Ga3AlPSb3 (Cm, monoclinic), ε_biax = -2% in the (010) plane by r2SCAN -> calculated smallest direct gap 0.364 eV
WTi2S5Te (P3m1) by TASK -> calculated band gap 0.00 eV
silver cobalt selenide AgCoSe2 (I-42d, tetragonal) by PBEsol -> net magnetic moment 0.00 μB per atom
VSe2 (vanadium diselenide) (R-3m, rhombohedral) by r2SCAN+D3(BJ) -> lattice constant a 3.390 Å, lattice constant c 18.76 Å, density 5.573 g/cm³, mean distance to the nearest neighbour 2.489 Å, mean distance from Se to its 3 nearest neighbours 2.489 Å
Hg2Zn2SSe3 (R3m, rhombohedral) by LDA+U -> volume 23.7 Å³ per atom
cesium thallium indium chloride Cs2TlInCl4 (P2/m, monoclinic), constrained to the Cs2TlInBr4 lattice by MS2 -> calculated smallest direct gap 3.470 eV
TiHfW2N4 (Pmm2) by rSCAN -> net magnetic moment 0.04 μB per atom
InHgBi2As2 (Pm) by r2SCAN+SOC -> calculated band gap 0.00 eV
SrGe2Te3 (P-3m1, trigonal), constrained to the SrSn2Te3 lattice by MS0 -> calculated smallest direct gap 1.329 eV
Ir5Rh3 (P4/mmm) by PBEsol -> lowest optical phonon at the zone centre (negative if imaginary) 68.50 cm⁻¹
Ba-Sr-Mg compound BaSrMg (Imma, orthorhombic), constrained to the BaCaMg lattice by HSE12s -> calculated band gap 0.00 eV
Pb2HgS2Se (P-3m1, trigonal) by PET-OMAD-S (machine-learned potential) -> volume 24.5 Å³ per atom
Cs2SnCl5Br (I4mm, tetragonal) by PBEsol -> lowest optical phonon at the zone centre (negative if imaginary) 39.96 cm⁻¹, mean electronic relative permittivity 3.074, long-wavelength refractive index (mean over directions) 1.753
Mg-Ta-Pt compound MgTaPt2 (P4/mmm, tetragonal) by PET-OMat-S (machine-learned potential) (remark: without LO-TO splitting) -> highest zone-center phonon frequency 289 cm⁻¹
WHf3S8 (P-6m2) by LDA -> volume 19.8 Å³ per atom
HgCd4SeTe4 (R3m), -0.75% biaxial strain in the (0001) plane by Stillinger-Weber (force field) -> energy relative to the unstrained cell 0.944 meV/atom, mean in-plane stress, positive in tension -0.631 GPa
PtPbF6 (R-3) by PET-OMat-S (machine-learned potential) -> lowest optical phonon at the zone centre (negative if imaginary) 83.96 cm⁻¹
thallium lead sulfide Tl2Pb2S3 (C2/m, monoclinic), ε_biax = -1% in the (001) plane by rVV10 -> lowest optical phonon at the zone centre (negative if imaginary) 36.09 cm⁻¹
monoclinic gallium oxide, under uniaxial strain of -1.6% in the [100] direction by PET-MAD-S 1.6 (machine-learned potential) -> mean lattice thermal conductivity at 300 K 15.89 W/(m K), mean lattice thermal conductivity at 300 K with a single isotope of each element 16.05 W/(m K) [measured: unstrained Ga2O3 (β, C2/m): thermal conductivity = 21 W/(m K)]
mercury zinc sulfide HgZnS2 (P3m1, trigonal) by PBEsol -> calculated band gap 0.24 eV
MgNiCuSn (F-43m) by PBEsol (remark: without LO-TO splitting) -> highest zone-center phonon frequency 267 cm⁻¹
YCuSeTe (R-3m, rhombohedral) by GW (G0W0@r2SCAN) -> calculated band gap 1.82 eV
lithium rhenium chloride Li2ReCl6 (R-3, rhombohedral) by rVV10 (remark: without LO-TO splitting) -> highest zone-center phonon frequency 326 cm⁻¹
potassium cadmium zinc fluoride K2CdZnF6 (Fm-3m, cubic) by HSE06 -> calculated band gap 5.57 eV